Calculated properties

ThZnGe2 (I4/mmm) was studied in r²SCAN+rVV10, from the optical spectrum, where its free-carrier plasma energy equals 2.79 eV.

tetragonal FeCo5Ga4 (P4/mmm) was studied in r²SCAN, from the optical spectrum, where its free-carrier plasma energy equals 4.28 eV.

PdTe4 (Pmna) was studied in r²SCAN, from the optical spectrum, where its free-carrier plasma energy equals 2.98 eV.

Within r²SCAN, from the optical spectrum, ScGa (Cmcm) is found to have a free-carrier plasma energy of 3.52 eV.